- cubic BAs (F-43m): GGA-PBE conduction-band effective mass 0.30 m_e